| formula | case | functional | remark | result |
|---|---|---|---|---|
| Si2H6 on Br-covered, Si-terminated TiSi2(111) (C54 phase, Br coverage 8.8 nm⁻²) | 1.36 nm² cell | optB88-vdW//rev-vdW-DF2 | the same calculation in rev-vdW-DF2 missed its lab check on clean surfaces; the surface itself rearranges; an adsorbed state may be short-lived; the layer has a lower arrangement that the search missed; may include a further rebuilding of the surface; the layer is metastable; it binds differently on the clean surface | change in adsorption energy from the clean surface (positive if weaker) 0.08 eV |
| Al2O3/SiO2/Si(001) | mean line of the regular O atoms inside the amorphous Al2O3 in a stack | PBEsol ΔSCF on HSE06 geometries | one small model of the interface; includes this model's interface dipole | core-level O 1s binding-energy shift (relative to the mean line inside the amorphous SiO2 on the channel's upper face) -0.60 eV |